DFT (r2SCAN) run on CuAu-ordered Ga₀.₅Al₀.₅As, magnesium in an interstitial position, chemically ordered alloy (remark: the guest may have taken a host atom's site) finished: nearest-neighbour distance d_NN of Mg (neighbour: As), charge 0 = 2.45 Å
hybrid DFT (HSE06) run on B3 AlAs, magnesium in an interstitial position finished: nearest-neighbour distance d_NN of Mg (neighbour: As), charge +2 = 2.52 Å